DFT results

[HSE06] GeO2 on Ge(001), Ge atom (bonded to 4 O at 1.72 to 1.89 Å; 2.3 Å from the defect's centre; 2.2 Å into the amorphous GeO2 from the interface) at interstitial H (charge +1; 0.1 Å into the amorphous GeO2 from the interface) in a stack (remark: one small model of the interface): Ge IAO charge (ground state) = 1.66 e